| crystal | system | theory | remark | ΔE<sub>elec</sub>(triplet − singlet) [eV] |
|---|---|---|---|---|
| gaseous VCl3(NHtBu)⁺ | singlet, cation of: (tert-butylamido)trichlorovanadium | r2SCAN-D4//ωB97X-D3(BJ) | the ion is at best metastable | 0.97 |